## monoclinic Mo3W3Ta (space group Cm)
r2SCAN meta-GGA results
DOS near EF (about ±0.2 eV): 0.409 states/eV per atom

## tetragonal ZrSi4Ge5 (space group I-4m2)
DFT (PBE) results
DOS near EF (about ±0.2 eV): 0.263 states/eV per atom

## PbZrNAs (space group P3m1), at 4 GPa
DFT-LDA results
DOS near EF (about ±0.2 eV): 0.400 states/eV per atom
average Fermi velocity: 7.183 10⁵ m/s

## monoclinic Ta3Hf2C5 (space group C2/m)
revTPSS results
DOS near EF (about ±0.2 eV): 0.262 states/eV per atom